Calculated properties

Pd3CoPtNi5 (Pm), +1.5% biaxial strain in the (001) plane | BEEF-vdW | net magnetic moment μ: 0.65 μB per atom
C10H6N2O2 (#2) | r2SCANh | calculated direct gap Eg,dir: 2.648 eV
PdPtTi2 (Pm) | MACE-MPA-0 (machine-learned potential) (remark: doubtful; without LO-TO splitting) | highest Γ-point phonon frequency: 217 cm^-1
CCdN2 (#166), (0001)-plane biaxial strain: -1.6% | DFT-HSE06 | calculated energy band gap: 3.62 eV